Simulation summary

| Formula | Symmetry | Method | Formation energy [eV/atom] |
|---|---|---|---|
| SbTeSe | C2/m, no. 12 | DFT (PBEsol) | -0.12 |